Formula & System & Functional & Remark & Infrared intensity (per cell, field normal to the surface) [km/mol] \\
\hline
α-cristobalite SiO₂(101) with a single-silanol density of 4.9 nm⁻² & band of the skeletal bend at O bonded to C and Hf (mixed with the skeletal bend at Hf bonded to five O; rock of CH3 bonded to C; 2 modes per cell) at the reacting site after the step O-H* + Hf(OEt)4 → O-Hf(OEt)3* + EtOH, 1.6 nm² cell & PBEsol & not checked against measurements; the product may have lower forms & 35 \\